First-principles data

Ti2Hf2CN3 [P4mm]
functional: HSE06
theoretical E_gap: 0.00 eV

Hf2ScLuGe8 [Cm]
functional: HSE12s
D(E) averaged from about 0.4 eV below to about 0.4 eV above EF: 0.248 states/eV per atom

Ba3Sc4O9 [R3], on the lattice of Ba3Lu4O9
functional: HSE06
theoretical Eg (direct): 4.888 eV

LuLi3As2 [P-3m1]
functional: PBEsol
remark: without LO-TO splitting
highest-frequency Γ mode without LO–TO splitting: 464 cm^-1